Simulation summary

RbCrSe2 (space group R3m) by HSE06 -> computed smallest direct gap 2.14 eV
TlCeO(PO4) (space group C2/c, No. 15) by HSE06 -> computed band gap 3.00 eV
Hf2AgN (space group Cmcm, No. 63) by r2SCAN -> ω_p 3.20 eV, rms band velocity at the Fermi level 4.52 ×10⁵ m/s, ρ_0λ product 23.3 ×10⁻¹⁶ Ω m², lowest plasma frequency ω_p 2.37 eV, plasma frequency along the direction where it is highest 3.64 eV, resistivity–mean free path product along the best axis 18.9 ×10⁻¹⁶ Ω m²
KSn4(PO4)3 (space group R3c, No. 161) by r2SCAN -> in-plane electron effective mass m*_ab 1.9 m_0, electron effective mass along [001] 1.4 m_0